Simulation summary

rhombohedral aluminum bismuth iron oxide AlBiFe₂O₆ in R3, rhombohedral, with the lattice vectors of ScBiFe₂O₆
functional: DFT-HSE06
theoretical band gap: 2.56 eV

monoclinic ordered In₀.₁Ga₀.₁Al₀.₈As in Cm, monoclinic
functional: DFT-PBE
mean electron effective mass: 0.09 m_e

tetragonal strontium iridium nickel oxide Sr₂IrNiO₆ in I4/m, tetragonal
functional: DFT (LDA)
theoretical band gap: 0.00 eV

cubic SrGeCrNbO₆ in F4̄3m, cubic, with the lattice vectors of SrSnCrNbO₆
functional: DFT-PBE
net magnetic moment: 0.30 μB/atom

trigonal tungsten chromium boride W₃CrB₈ in P3m1, trigonal
functional: DFT-PBE
density of states within about 0.4 eV of the Fermi level: 0.337 states/eV per atom

orthorhombic Al₃BP₂As₂ in Pmm2, orthorhombic
functional: DFT-PBE
formation energy: -0.30 eV/atom

molybdenum telluride MoTe₂, 2D form
functional: DFT-PBEsol
mean in-plane Young's modulus of the sheet: 88.18 N/m

tetragonal ordered Mg₀.₅Cd₀.₅SnO₂ in P4mm, tetragonal, with the lattice vectors of MgCdZn₂O₄
functional: DFT (LDA)
mean distance to the nearest neighbour: 1.971 Å
mean distance from the Sn site to its 6 nearest neighbours: 2.296 Å